## tetragonal SiTa2 (No. 140), freestanding 0.72-nm-thick (100)-oriented thin film, 7 atomic layers, both faces Si-terminated, 300 K, current along [010]
r2SCAN results
remark: not checked against measurements
width-normalized ballistic conductance: 4.45 G₀/nm
ballistic electrical conductance divided by cross-section area: 0.479 ×10¹⁵ S/m²
per-area ballistic conductance ratio (G/A)/(G/A)_bulk: 1.16
electrical conductivity normalized to the bulk value for the same constant relaxation time: 1.09

## hexagonal Ti (No. 194), freestanding 3.94-nm-thick (0001)-oriented thin film, 17 atomic layers, 300 K, current along [11-20]
r2SCAN results
remark: not checked against measurements; magnetic here, unlike the bulk, perhaps spuriously; functionals differ widely on its moments
conductance per unit width in the ballistic limit (Fermi energy shifted by -0.2 eV): 26.5 G₀/nm
conductance per unit width in the ballistic limit (Fermi energy shifted by -0.1 eV): 27.3 G₀/nm
conductance per unit width in the ballistic limit (Fermi energy shifted by +0.1 eV): 34.7 G₀/nm
conductance per unit width in the ballistic limit (Fermi energy shifted by +0.2 eV): 45.1 G₀/nm